DFT results

Task: estimate the r²SCAN+rVV10 result for the etch step (*O)SiF3 + H2O(g) → *OH + SiF3(OH)(g) (H2O breaking the last Si-O back bond; once the site has reacted with 2 HF) on α-cristobalite SiO2(101) surface with a coverage of 4.9 F/nm² (1.63 nm² cell).
Answer: calculated gap of the thin slab with its surface states (before the step) 6.90 eV, calculated gap of the thin slab with its surface states (at the transition state) 6.94 eV and calculated gap of the thin slab with its surface states (after the step, with any gaseous product gone) 6.82 eV

Task: estimate the HSE06-D3(BJ)//r²SCAN+rVV10 result for the reaction N-SiH2(NEt2)* + NH2 → N-SiH(NEt2)* + NH3 (hydrogen abstraction by a radical; following N-H* + SiH2(NEt2)2 → N-SiH2(NEt2)* + HNEt2; the grafted Si is bonded to one NH of the surface) on β-Si3N4(0001) terminated with 6.0 NH2 and 6.0 NH groups per nm² (1.50 nm² cell).
Answer: calculated gap of the thin slab with its surface states (before the step) 4.20 eV, highest occupied level of the slab (before the step, relative to vacuum) -4.97 eV, lowest unoccupied level of the slab (before the step, relative to vacuum) -0.77 eV, calculated gap of the thin slab with its surface states (at the transition state) 2.22 eV, calculated gap of the thin slab with its surface states (after the step, with any gaseous product gone) 2.65 eV and highest occupied level of the slab (after the step, with any gaseous product gone, relative to vacuum) -4.19 eV

Q: What does HSE06-D3(BJ)//r²SCAN+rVV10 give for the reaction SiCl3* + H* → SiCl2* + HCl(g) (elimination from an adsorbed fragment; the group's Cl leaves with the other site's H, and its Si atom bonds to that site) at two bonded surface atoms (Si-SiCl3 and Si-H) on otherwise passivated Si(110):H surface (1.25 nm² cell) (remark: its k-points omit Γ, so the gap may be too wide)?
A: The calculated gap of the thin slab with its surface states (before the step) is 2.50 eV, the highest occupied level of the slab (before the step, relative to vacuum) is -5.88 eV, the lowest unoccupied level of the slab (before the step, relative to vacuum) is -3.38 eV, the calculated gap of the thin slab with its surface states (at the transition state) is 2.26 eV, the calculated gap of the thin slab with its surface states (after the step, with any gaseous product gone) is 2.38 eV and the highest occupied level of the slab (after the step, with any gaseous product gone, relative to vacuum) is -5.75 eV.

Task: estimate the HSE06-D3(BJ)//r²SCAN+rVV10 result for the etch step F2(g) → F (on 1 Mg and 1 O) + F (on 1 Mg) (F2 breaking its F-F bond) on bare MgO(100) slab (1.41 nm² cell).
Answer: calculated gap of the thin slab with its surface states (before the step) 4.86 eV, highest occupied level of the slab (before the step, relative to vacuum) -6.12 eV, lowest unoccupied level of the slab (before the step, relative to vacuum) -1.26 eV and calculated gap of the thin slab with its surface states (with the products adsorbed) 2.67 eV

Q: What does r²SCAN+rVV10 give for the etch step *AlF3 + HF(g) → *AlF3-F + H (on 1 O) (HF splitting its H-F bond) on fluorinated α-Al2O3(1-102), with 8.2 terminal F and 8.2 bridging F per nm² (1.22 nm² cell) (remark: the saddle covers only a later part of the step; the surface is metastable, as it has a lower form)?
A: The calculated gap of the thin slab with its surface states (at the transition state) is 6.10 eV.

Task: estimate the HSE06-D3(BJ)//r²SCAN+rVV10 result for the etch step (*Ge)(*GeH)(*Si)Si(OH) + H2O(g) → (*Ge)(*Si)Si(OH)2 + *GeH2 (H2O breaking the Si-Ge dimer bond) on dimer-reconstructed (100) face of Si0.5Ge0.5 with OH bound to each dimer's silicon atom and H to its germanium partner, alternating sides along the row (at the Si that starts bonded to O at 1.66, Si at 2.36, Ge at 2.40 and Ge at 2.46 Å, whose 2.46 Å bond breaks, 1.22 nm² cell) (remark: its k-points omit Γ, so the gap may be too wide; one random arrangement of the alloy).
Answer: calculated gap of the thin slab with its surface states (before the step) 1.89 eV, highest occupied level of the slab (before the step, relative to vacuum) -4.99 eV, lowest unoccupied level of the slab (before the step, relative to vacuum) -3.10 eV, calculated gap of the thin slab with its surface states (at the transition state) 1.87 eV and calculated gap of the thin slab with its surface states (with the products adsorbed) 1.95 eV

Task: estimate the HSE06-D3(BJ)//r²SCAN+rVV10 result for a neutral Sb atom on Si's site in H-covered Si(001)-2×1, strained by −3.0% in its plane (2.22 nm² cell) (remark: its k-points omit Γ, so the gap may be too wide).
Answer: calculated gap of the thin slab with its surface states (with Sb in the top atomic layer, without that site's H) 1.56 eV, highest occupied level of the slab (with Sb in the top atomic layer, without that site's H, relative to vacuum) -5.14 eV and lowest unoccupied level of the slab (with Sb in the top atomic layer, without that site's H, relative to vacuum) -3.59 eV

Q: What does HSE06-D3(BJ)//r²SCAN+rVV10 give for the etch step (*Ge)GeF3 + HF(g) + HF(g) → *GeH + GeF4(g) + HF(g) (HF breaking the last Ge-Ge back bond, with a second HF as the proton's relay; once the site has reacted with 2 HF) on Ge(100)-(2×1), with one H on each dimer atom (1.28 nm² cell) (remark: its k-points omit Γ, so the gap may be too wide; other bonds change too; the saddle covers only part of the step)?
A: The calculated gap of the thin slab with its surface states (at the transition state) is 1.80 eV.